With PBEsol, we obtain for a (101)-oriented surface of argutite (GeO2) (4.8 Å film) an electron affinity of 5.47 eV.